Simulation summary

Formula  Symmetry  System  Theory  Remark  Result  lab value
InZn5  P4/mmm  -  BEEF-vdW  -  calculated band gap 0.00 eV  -
Mg2HfTiN4  P2/m  -  PET-OMAD-S (machine-learned potential)  -  formation energy -1.53 eV per atom  -
HfZrCN  Pmma  -  PBEsol  -  elastic Debye temperature 552.1 K  -
SrCdO2  P3121  -  r2SCAN  -  volume 17.9 Å³ per atom  -
Na2CdGeS4  I-4  -  LDA  -  volume 23.5 Å³ per atom  -
TiNbC  R3m  -  PBEsol  -  density of states within about 0.2 eV of the Fermi level 0.731 states/eV per atom; mean Fermi velocity 3.330 10⁵ m/s; shear modulus (Hill average) 32.54 GPa; Young's modulus (Hill average) 92.19 GPa; elastic constant C11 329.9 GPa; elastic constant C12 134.7 GPa  -
Al2TaC3  P-3m1  -  PET-OMat-S (machine-learned potential)  -  bulk modulus 213 GPa  -
GaAl2B2Sb5  R3m  -1.5% uniaxial strain along [0001]  r2SCAN  -  lowest optical phonon at the zone centre (negative if imaginary) 39.09 cm⁻¹  -
LuGa3Al2  P-3m1  -  WC  -  density of states within about 0.2 eV of the Fermi level 0.218 states/eV per atom  -
Ag3PSe4  P-43m  -  r2SCAN  -  density of states within about 0.2 eV of the Fermi level 0.121 states/eV per atom  -
ordered Cs0.5K1.5AuBi  Pm  -  AM05  -  formation energy -0.37 eV per atom  -
Zn2Al2S2Se3  P-3m1  -  r²SCAN+D3(BJ)  -  hole mass (harmonic mean over directions) 0.536 m_e  -
YLuTi2N2O4  C2  -  r²SCAN+D3(BJ)-ATM  -  hole mass (harmonic mean over directions) 0.956 m_e; highest zone-centre vibration of the computed cell 889.1 cm⁻¹  -
CuGa2AsS2  I-4m2  -2% uniaxial strain along [100]  PET-MAD-S 1.6+D3(BJ) (machine-learned potential)  -  volume 19.6 Å³ per atom  -
AlLaSn  P4/nmm  -  optB86b-vdW  -  density of states within about 0.2 eV of the Fermi level 0.671 states/eV per atom  -
BaSr5S2Se4  C2/m  -  r2SCAN  -  mean electronic relative permittivity 4.585; long-wavelength refractive index (mean over directions) 2.141  -
Ca2Ti2SnSiO10  C2  +2.25% biaxial strain in the (010) plane  r²SCAN+D3(BJ)  -  volume 12.6 Å³ per atom  -
CaO2  I4_1/amd  -  PBEsol  -  calculated band gap 0.00 eV  -
Ta2NbWAg2  Cmmm  -  PBEsol  without LO-TO splitting  highest zone-center phonon frequency 214 cm⁻¹  -
La3AgN3  P4/mmm  -  r2SCAN  -  volume 18.6 Å³ per atom  -
LiNbO3-type NiPbO3  -  -  r2SCAN  doubtful: the cells may be in different spin or electronic states, so their differences needn't come from the stated change  formation energy -0.96 eV per atom  -
chalcopyrite CuInTe2  -  -  r2SCAN  -  lattice constant a 6.233 Å; lattice constant c 12.49 Å; density 5.937 g/cm³; mean distance to the nearest neighbour 2.645 Å; shortest distance from In to its first shell of neighbours 2.827 Å; longest distance from In to its first shell of neighbours 2.827 Å  a = 6.179, c = 12.365 Å (chalcopyrite, 298 K), density = 6.1 g/cm³ (chalcopyrite)
SrCa2P2  P-3m1  -  PBEsol  -  elastic constant C13 31.44 GPa; elastic constant C33 48.99 GPa; elastic constant C44 35.71 GPa; Poisson's ratio (Hill average) 0.269; longitudinal speed of sound in a polycrystal 5.230 km/s; transverse speed of sound in a polycrystal 2.941 km/s  -
AuIn4AlTe8  P-42m  -  PBEsol  -  lowest optical phonon at the zone centre (negative if imaginary) 24.92 cm⁻¹; mean lattice thermal conductivity at 300 K 0.993 W/(m K); lattice thermal conductivity across the c axis at 300 K 1.158 W/(m K); mean lattice thermal conductivity at 300 K with a single isotope of each element 0.998 W/(m K)  -